Sr2SmNbO6 (P21/c): calculated and measured properties

### Static dielectric constant
| source | value | notes |
|---|---|---|
| r²SCAN | 34.5 | calculated |
| experiment | 31.8 | ceramic, at 8.1 GHz |